compound  space group  functional  average electron effective mass [mₑ]
SrLaZnSbO$_{6}$  #216  r2SCAN meta-GGA  0.29